First-principles data

Compound; Symmetry; System; Theory; Remark; Result
InLu3S2O4; #1; -; HSE06 hybrid DFT; -; calculated band gap 3.6 eV
Zr3Sc2CaN6; #2; neutral missing Zr atom (site 1 of 2), 36-atom cell, from the pure elements; DFT (PBEsol); doubtful: it relaxed to a cell whose proportions differ from the given one's by over 8%; E_f 6.3 eV